Computed values

Calculations on MgCaSb in I4/mmm with r²SCAN+rVV10 yield an average volume per atom of 26 Å^3/atom.